crystal & system & functional & maximum F-W-Si angle [°] \\
\hline
gaseous W(SiMe3)F5 & name: pentafluoro(trimethylsilyl)tungsten & ωB97X-D3(BJ) & 137 \\